DFT results

PBE+D3 run on Sn2GeSSe5, bismuth on the tin site (Bi_Sn) (next to 2 S and 4 Se) in a sheet, substitution level 1/6 (remark: doubtful: it includes the strain energy of another functional's geometry) finished: substitution energy = 0.97 eV
PET-MAD-S 1.6 (machine-learned potential) run on GaAlNAs [R3m, #160], indium on the aluminum site (In_Al), substitution level 1/7 finished: substitution energy = 0.75 eV
PET-OMat-S (machine-learned potential) run on cinnabar cadmium telluride [P3121, #152], arsenic on the tellurium site (As_Te), substitution level 1/12 finished: substitution energy = 1.03 eV
MACE-MPA-0 (machine-learned potential) run on niobium monohydride [I4/mmm, #139], antimony on the niobium site (Sb_Nb), substitution level 1/16 (remark: doubtful: it relaxed to a cell whose proportions differ from the given one's by over 8%) finished: substitution energy = 1.46 eV
MACE-MPA-0 (machine-learned potential) run on CuSi2P3 [P3m1, #156], arsenic on the phosphorus site (As_P) (next to 4 Si), substitution level 1/12 finished: substitution energy = 0.11 eV
DFT-PBEsol run on CuPt-ordered InAlP2 [R3m], Hg substituting for In, 1 in 7 finished: substitution energy = 1.39 eV
MACE-MPA-0 (machine-learned potential) run on SnC [P3m1], B substituting for C (site 1 of 3), 1 in 12 finished: substitution energy = -1.21 eV
PBE+D3(BJ) run on Cd2HgZnTe4 [I-4], Bi substituting for Hg, 1 in 4 finished: substitution energy = 1.51 eV
PET-MAD-S 1.6 (machine-learned potential) run on Y2CH2 [P-3m1, #164], silicon on the carbon site (Si_C), substitution level 1/6 finished: substitution energy = 0.96 eV
DFT-PBE run on W2Se3Te [P3m1, #156], bismuth on the tellurium site (Bi_Te), substitution level 1/4 (remark: doubtful: it includes the strain energy of another functional's geometry) finished: substitution energy = 1.65 eV
PBE+D3 run on dolomite-type MgCdC2O6 [R-3, #148], gallium on the magnesium site (Ga_Mg), substitution level 1/4 (remark: doubtful: it includes the strain energy of another functional's geometry) finished: substitution energy = 4.35 eV
DFT-PBEsol run on PbSnSSe [R3m, #160], indium on the tin site (In_Sn), substitution level 1/7 (remark: doubtful: it includes the strain energy of another functional's geometry) finished: substitution energy = 0.05 eV
RPBE+D3 run on γ-Si3N4 [Fd-3m], Bi substituting for Si (6-fold site), 1 in 12 (remark: doubtful: it includes the strain energy of another functional's geometry) finished: substitution energy = 9.30 eV
DFT-PBEsol run on chromium tantalate [Cmmm, #65], tungsten on the tantalum site (W_Ta), substitution level 1/4 finished: substitution energy = 2.69 eV
PW91 run on 6H-SiC [P63mc], B substituting for C (site 3 of 3), 1 in 24 (remark: doubtful: it includes the strain energy of another functional's geometry) finished: substitution energy = 2.06 eV
DFT-r2SCAN run on CoNi3O4 [Cmmm, #65], iron on the cobalt site (Fe_Co), substitution level 1/4 (remark: doubtful: it includes the strain energy of another functional's geometry) finished: substitution energy = -1.18 eV